Simulation summary

Task: estimate the r²SCAN result for rhombohedral Si5O25As6 [R-3, no. 148].
Answer: r2SCAN high-frequency relative permittivity 2.70

Measurements on Bi2SrO6 (P-31m) find an optical gap of 2.0 eV (diffuse reflectance).
Task: estimate the HSE result for trigonal Bi2SrO6 [P-31m, no. 162].
Answer: calculated direct band gap 2.95 eV and calculated band gap with SOC 2.84 eV

Q: What does r2SCAN+rVV10 give for the (1 0 1) orthorhombic CuI surface [Pnma, no. 62]?
A: The surface energy γ is 0.22 J m⁻².

Q: What does r²SCAN give for hexagonal Zr4AsN3 [P63/mmc, no. 194] (face: (0 0 1), rich: N)?
A: The surface energy of the most stable (001) termination in the N-rich limit is 1.34 J m⁻² and the Φ of the (001) surface (lowest-energy termination, N-rich limit) is 5.47 eV.

Q: What does r²SCAN give for tetragonal RuSc2BaGe [P4/nmm, no. 129]?
A: The enthalpy of formation is -0.74 eV/atom.

Task: estimate the r2SCAN+U result for Li2VO3 [C2/m].
Answer: total magnetic moment per atom 0.00 μB/atom

Q: What does r²SCAN give for InW3Te3 [P63/m]?
A: The shear modulus μ is 22 GPa and the Young's modulus E is 55 GPa.

Q: What does r2SCAN+U+rVV10 give for the (011) surface of Li2Mo2O7 [C2/c]?
A: The surface energy γ is 0.38 J m⁻².

Q: What does HSE give for rhombohedral Hf3Mg2Li2N6 [R-3m, no. 166]?
A: The calculated direct band gap is 3.30 eV and the calculated band gap with SOC is 2.37 eV.

Q: What does r²SCAN give for spinel V3O4?
A: The crystallographic density D_x is 4.83 g/cc, the energy relative to competing phases is 3 meV per atom and the cohesive energy of the solid is 6.18 eV/atom.

Q: What does HSE give for LaAl3C3 [Pnma]?
A: The calculated E_gap is 0.44 eV.

Q: What does r2SCAN+U give for monoclinic Ti3K4Cl10 [P21/c, no. 14]?
A: The enthalpy of formation is -2.04 eV/atom.

Task: estimate the r2SCAN+rVV10 result for La4GaTe3 [Pm-3m].
Answer: shear modulus μ 31 GPa and Young's modulus E 80 GPa

Q: What does r2SCAN+rVV10, against HSE06's band edges give for the H interstitial (H_i) in cubic VAu3Te4 [P-43m, no. 215]?
A: The formation energy of interstitial H⁺ with the Fermi level at the valence band maximum is 1.51 eV.

Task: estimate the r²SCAN result for the (1 1 0) tetragonal Y2SrGe4O12 surface [P4/nbm, no. 125].
Answer: ionization energy 5.94 eV

Q: What does r²SCAN give for cubic MoHf15C16 [Im-3m, no. 229]?
A: The shear modulus μ is 201 GPa and the Young's modulus E is 477 GPa.

Q: What does a search for surface states (r2SCAN) give for X2 phase Y2SiO5 (remark: may differ on a face or cut of like energy)?
A: The calculated E_g(surface, semilocal) is 4.73 eV.

Task: estimate the r²SCAN result for tetragonal Pt9Co4Fe2Cr [P4/mmm, no. 123] (remark: the magnetic order is undecided).
Answer: max. atomic moment 3.29 μB, spontaneous magnetization 0.74 T, magnitude of the spin polarization at the Fermi level 54 % and energy by which FM order is favored over the best competing order -6 meV per magnetic atom

Q: What does HSE give for orthorhombic IrN3F3 [P212121, no. 19]?
A: The calculated E_gap is 3.83 eV.

Q: What does r2SCAN+rVV10 give for trigonal Cd3MgSb8Si2Br16 [P-3m1, no. 164]?
A: The shear modulus μ is 7 GPa and the Young's modulus E is 17 GPa.

Task: estimate the r2SCAN+U result for the (1 0 0) orthorhombic Ti23CrO48 surface [Pmmm, no. 47].
Answer: E_ads(H) on an anion -1.91 eV

Q: What does r2SCAN+rVV10 give for the (0 0 1) tetragonal Al3CsSb2Te2 surface [I-4m2, no. 119]?
A: The semi-local DFT ionization potential (IP) is 1.73 eV and the semilocal electron affinity χ = E_vac − E_C is 0.26 eV.

Task: estimate the r2SCANh result for Y4Ta12O35Se [Cm].
Answer: calculated E_gap 2.48 eV

Q: What does r²SCAN give for orthorhombic Mo3Cr2O12 [Pbcn, no. 60]?
A: The total magnetic moment per atom is 0.00 μB/atom.

Task: estimate the r²SCAN result for tetragonal WScN [P4/nmm, no. 129].
Answer: total magnetic moment per atom 0.00 μB/atom

Q: What does r2SCAN+rVV10 give for the (3 3 1) cubic HgTh2Te surface [Fm-3m, no. 225] (remark: perhaps lowered by a distortion)?
A: The surface energy γ is 0.98 J m⁻².

Task: estimate the HSE result for hexagonal ScOI [P63/m, no. 176].
Answer: total magnetic moment per atom 0.00 μB/atom

Task: estimate the r²SCAN result for trigonal Ag3Sr2Se4 [P-3m1, no. 164].
Answer: shear modulus μ 14 GPa and Young's modulus E 38 GPa

Q: What does r²SCAN give for cubic Nb6Zr12Hf8CaN27 [Fm-3m, no. 225]?
A: The total magnetic moment per atom is 0.00 μB/atom.

Q: What does r2SCAN+rVV10 give for trigonal UH2P2O6 [P-3m1, no. 164]?
A: The max. atomic moment is 1.68 μB, the spontaneous magnetization is 0.00 T and the energy by which FM order is favored over the best competing order is -34 meV per magnetic atom.

Task: estimate the r²SCAN result for the (1 1 1) cubic In2TlO4 surface [Fd-3m, no. 227].
Answer: surface energy γ 0.75 J m⁻²

Experiment gives Ta2O5 (β) a formation enthalpy of -489 kcal/mol (powder, 298.15 K, combustion bomb calorimetry).
Task: estimate the r²SCAN result for B-Ta2O5.
Answer: enthalpy of formation -3.09 eV/atom